DFT results

a Si dangling bond (backed by three C) with N in place of the Si near the interface of nitrided SiO2 on the polar faces of 4H-SiC, 0.7 Å into the 4H-SiC from interface 1, the Si face, (0001), of 4H-SiC against nitrided SiO2 by HISS (remark: one site in one model; one charge is only metastable; the same calculation in HSE06 missed its lab check) → E(+2/+1) − E_V in terms of the 4H-SiC valence band edge -0.28 eV, E(-1/-2) − E_V in terms of the 4H-SiC valence band edge 3.81 eV